Within rev-vdW-DF2//r2SCAN+rVV10, the reaction Zn* + pyridine(g) → Zn(py)* (py = pyridine) at a top Zn atom (originally bonded to 4 Cl) on δ-ZnCl2(100) (1.82 nm² cell) (remark: not checked against measurements) is found to have a reaction energy of the ligand uptake step of -0.79 eV. Within r2SCAN+rVV10, acetic acid adsorbed on Ge(100)-(2×1), with one Cl on each dimer atom (coverage 0.78 per nm², intact) is found to have a surface distortion energy of 0.21 eV, a distortion energy of the adsorbate, E$_{dist}$,ads of 0.03 eV, an E$_{int}$ between the deformed adsorbate and surface of -0.78 eV and a nonlocal correlation contribution to the adsorption energy (dispersion) of -0.28 eV. Within rev-vdW-DF2//r2SCAN+rVV10, the reaction O-H* + Ru(cymene)(chd) → O-Ru(cymene)(chd·H)* (Ru(cymene)(chd) = (1,3-cyclohexadiene)(p-cymene)ruthenium) on SiOCH, modeled as methylated amorphous SiO$_{2}$ with 2.8 Si-CH$_{3}$ and 1.4 OH per nm² (1.45 nm² cell) (remark: not checked against measurements; one patch of a glass that a learned potential made; the slab may have a lower form) is found to have an energy change of reaction from isolated reactants to adsorbed products of -0.50 eV. Within DFT (r2SCAN), an H atom (neighbours Zn at 1.64 Å (which has 2 O), Zn at 1.71 Å (4 O); nearest O at 2.57 and 2.82 Å) at an O vacancy holding one H (charge -1; as H on metal; the missing O was bonded to 4 Zn; nearest metals Zn at 1.1 Å, Zn at 1.6 Å, Zn at 2.2 Å, Zn at 3.2 Å and Zn at 3.3 Å) in amorphous phase of In-Ga-Zn-O with 1:1:4 cation stoichiometry (remark: such values missed their lab check, which had only other elements; a learned potential made the glass; metals trap two of the electrons, and in HSE06 such forms are almost never as stable as charge +1; includes a lasting rearrangement of the glass) is found to have a quadrupolar coupling C_Q(²H) of 0.066 MHz and an asymmetry parameter of the nuclear quadrupole interaction of 0.39. gaseous Au(OH) (name: hydroxogold) was studied in ωB97M-V//ωB97X-D3(BJ) (remark: not checked against measurements), where its vertical ionisation energy (VIE) equals 9.80 eV, its adiabatic ionisation energy equals 9.74 eV, its vertical electron affinity EA_v equals 1.42 eV, its AEA equals 1.54 eV and its negative-ion vertical detachment energy equals 1.72 eV. The reaction SiH2Cl2(g) → SiHCl2* + H* (dissociative adsorption; SiHCl2 goes to the Si atom and H to the Ge atom) at the two atoms of one dimer (bare Si and bare Ge) on adsorbate-free Si$_{0.5}$Ge$_{0.5}$(001)-(2×1) with its in-plane lattice constrained to that of Si (−2.0%) (2.36 nm² cell) was studied in HSE06-D3(BJ)//r2SCAN+rVV10 (remark: not checked against measurements; one random arrangement of the alloy), where its adsorption energy before reaction, E(adsorbed) − E(separated) equals -0.63 eV and its E(product) − E(separated reactants) equals -2.17 eV. Within LAK, CrB-type SrSi (Cmcm) (r2SCAN structure, axes c < a < b) is found to have a ρ₀λ product along a (constant mean free path approximation) of 59.6 ×10⁻¹⁶ Ω m², a ρ₀λ product along b (constant mean free path approximation) of 111 ×10⁻¹⁶ Ω m², a resistivity–mean free path product for transport along c, constant-λ approximation of 33.6 ×10⁻¹⁶ Ω m² and a ρλ (constant λ, from direction-averaged σ) of 54.0 ×10⁻¹⁶ Ω m². the gas-phase reaction Mo(O)HF2 → MoOF + HF was studied in ωB97M-V//PBE0-D3(BJ) (remark: not checked against measurements), where its heat of reaction at 298 K (ΔH, negative if exothermic) equals 231.5 kJ/mol, its Gibbs free energy change of the reaction at 298 K and 1 bar equals 189 kJ/mol, its Gibbs free energy change of the reaction at 500 K and 1 bar equals 161 kJ/mol and its Gibbs free energy change of the reaction at 700 K and 1 bar equals 133 kJ/mol. the reactant complex of the gas-phase abstraction TiCpCl3 + CH3 → TiCpCl2 + CH3Cl (doublet) was studied in ωB97M-V//ωB97X-D3(BJ) (remark: not checked against measurements), where its relative enthalpy at 298 K (vs. separated reactants) equals -5.5 kJ/mol. the gas-phase dissociative ionization e⁻ + ZrCl2(NEtMe) → ZrCl(NEtMe)⁺ (rearranged) + Cl + 2 e⁻ was studied in ωB97M-V//ωB97X-D3(BJ) (remark: not checked against measurements), where its 0 K thermochemical limit for the reaction equals 11.25 eV. Within harmonic transition-state theory on optB88-vdW//rev-vdW-DF2, SiH$_{4}$* decomposition to SiH$_{3}$* and H* on the (111) face of rhodium carrying 1.3 acetylacetonate groups per square nanometer (1.57 nm² cell, acac: acetylacetonate) (remark: the same calculation in rev-vdW-DF2 missed its lab check on clean surfaces' barriers; a bond is so stretched that an adsorbate may be little more than its pieces; an adsorbed state may be short-lived; the path may rise further; only an estimate, as no saddle converged; further bonds break past the saddle) is found to have a common logarithm of the rate constant of the back reaction in s⁻¹ per site, at 300 °C and unit coverages of -6.4. the gas-phase reaction TiCp(OMe)3 + HF → TiF(OMe)3 + CpH was studied in transition-state theory on ωB97M-V//PBE0-D3(BJ) (remark: not checked against measurements; the barrier from the reactants' complex may be much higher), where its log10 of the reaction frequency per molecule (s⁻¹) in 100 Pa of co-reactant at 200 °C equals -3.1, its log10 of the reaction frequency per molecule (s⁻¹) in 100 Pa of co-reactant at 300 °C equals -2.1 and its log10 of the reaction frequency per molecule (s⁻¹) in 100 Pa of co-reactant at 400 °C equals -1.3. Within RPBE on rescaled rev-vdW-DF2 geometries, phosphorus ingress at the (111) face of iridium (1.7 P atoms/nm², from its most stable site on the surface to that 2.15 to 4.3 Å deep) (remark: not checked against measurements; the saddle leads to a state with a displaced host atom) is found to have an overall energy barrier without zero-point correction of 4.88 eV. gaseous SiH(NMe2)3 (name: tris(dimethylamino)silane (3DMAS)) was studied in r2SCAN-D4//ωB97X-D3(BJ) (remark: not checked against measurements), where its vertical ionisation energy (VIE) equals 7.12 eV and its adiabatic ionisation energy equals 6.90 eV. Within DFT (r2SCAN), an O atom (neighbours Ga at 2.03 Å (which has 4 O), In at 2.15 Å (6 O), In at 2.29 Å (5 O), In at 2.37 Å (6 O); 2.38 Å from the defect) at an O vacancy (charge +1; the missing O was bonded to 1 In, 1 Ga and 1 Zn; nearest metals Ga at 1.6 Å, Zn at 1.8 Å, In at 2.0 Å, Zn at 3.4 Å and In at 3.4 Å) in amorphous InGaZnO4 (cooled at 3 K/ps) (remark: not checked against measurements; a learned potential made the glass; this form is never the stable one in HSE06) is found to have a one-third of the trace of the ¹⁷O hyperfine tensor of -125 MHz, a ¹⁷O HFC tensor principal value of least magnitude of -105 MHz, an intermediate-magnitude principal value of the ¹⁷O hyperfine tensor of -106 MHz and a ¹⁷O hyperfine principal value (largest in magnitude) of -164 MHz. The reaction [C4H9S]* + AlEt3 → Et* + [C4H9S]AlEt2 (AlEt3 = triethylaluminium) at a full inhibitor layer of butanethiol (bound by BuSH → C4H9S* + ½ H2; 5.9 per nm²), less one molecule per cell, on Mo (110), bare (1.54 nm² cell) was studied in r2SCAN+rVV10 (remark: not checked against measurements; the separated products may be too high), where its E(separated products) − E(separated reactants) equals 1.35 eV.